Computed values

With r2SCAN meta-GGA, we obtain for the (1 0 0) surface plane of W2Al3Ge (No. 5) a surface energy σ of 2.05 J/m².
Calculations on the (0 0 1) surface plane of NbCuSi2 (No. 129) with RPBE yield a H adsorption energy (RPBE) of -0.34 eV.
With r2SCAN meta-GGA, we obtain for the (100) surface of Sr2Zn2As3 (C2/m) a surface energy σ of 0.72 J/m².
Calculations on AgCd2AlS4 (No. 121) with r2SCAN meta-GGA yield a crystallographic density Dx of 4.36 g/cm³, a decomposition energy ΔEd (compound minus competing phases) of 0 meV/atom and a cohesive energy per atom of 3.41 eV per atom.
Calculations on the (1 0 0) surface plane of ScNb3O9 (No. 11) with r2SCAN meta-GGA yield a surface energy σ of 0.47 J/m².
With the study of a defect in HSE06 (with r2SCAN's lattice and size correction), we obtain for a strontium substitutional on cesium (Sr_Cs) in CsIOF4 (No. 62) a donor level below the CBM (HSE06) of 2.61 eV, a HSE06 acceptor ionisation energy of the defect, measured from the top of the valence band of 4.16 eV and an ionisation energy of the defect's deepest level with respect to the nearer band edge (HSE06) of 2.61 eV.
Calculations on the (311) surface of Sr4Ti5Si4O22 (C2/m) with r2SCAN meta-GGA yield an IP of 6.47 eV.
With r2SCAN+rVV10, we obtain for Sr3Bi2Te2S4 (No. 166) a shear modulus of elasticity of 23 GPa and a Young modulus of 58 GPa.
Calculations on the (1 1 1) surface plane of CsK2 (No. 227) with RPBE (remark: relaxed again to a volume 9% larger than its try's) yield a *CO adsorption energy ΔE from RPBE of -0.11 eV, a *COOH adsorption energy ΔE from RPBE of -0.95 eV and a DFT-RPBE adsorption energy of CO relative to that of COOH of 0.85 eV.
Calculations on TiRh8 (I4/mmm) with r2SCAN meta-GGA yield a relative area of the {001} form in the equilibrium morphology of 3.2 %.
With r2SCAN+rVV10, we obtain for Ag16PtSn7Te16Se8 (Pm) a shear modulus of elasticity of 11 GPa and a Young modulus of 29 GPa.
Calculations on the (1 1 3) surface plane of VNi15Sn4 (No. 123) (NM calculation) with r2SCAN meta-GGA yield a surface energy σ of 1.87 J/m².
Calculations on La2Pd5Ge2 (No. 123) with r2SCAN meta-GGA yield a theoretical bandgap energy of 0.00 eV.
With r2SCAN meta-GGA, we obtain for a neutral N vacancy in rock-salt TiN (Fm-3m) (N-rich) a formation energy of 3.05 eV.
With DD-RSH-CAM with spin-orbit coupling, we obtain for weberite-type La3TaO7 (No. 63) a theoretical bandgap energy of 6.13 eV. Experiment gives it a band gap of 4.6 eV (orthorhombic weberite).
With r2SCAN meta-GGA, we obtain for Nb4Re (No. 166) an E_ads(O) from r2SCAN of -2.587 eV.
Calculations on TiW17Se36 (No. 187) with HSE06+D3 yield a ΔHf of -0.65 eV per atom.
Calculations on Zn15PdO16 (No. 1) with r2SCAN meta-GGA yield a ΔHf of -1.50 eV per atom.
Calculations on CuZnGaSe3 (No. 8) with r2SCAN+rVV10 yield a volume per atom of 21.9 Å3/atom.
Calculations on the (40-1) surface of TeSe4 (Cc) with r2SCAN+rVV10 (remark: may be polar) yield a surface energy σ of 0.20 J/m².
Calculations on Ti2NbC2 (No. 15) with DFT (PBEsol) yield a bulk modulus B of 198 GPa.
Calculations on the (100) surface of Cs3SnTe3 (C2/c) with r2SCAN+rVV10 yield a surface energy σ of 0.27 J/m².
With the study of a defect (r2SCAN, against HSE06's band edges), we obtain for a cobalt interstitial defect (Co_i) in ordered Hf0.5Zr0.5O2 (No. 115) a ΔHf of the defect at EF = E_VBM + Eg/2 in its most favorable growth limit of 2.37 eV and a formation energy of the interstitial with the Fermi level at midgap, referenced to the pure element of 2.37 eV.
With r2SCAN+rVV10, we obtain for ScWSi (No. 62) a theoretical bandgap energy of 0.00 eV.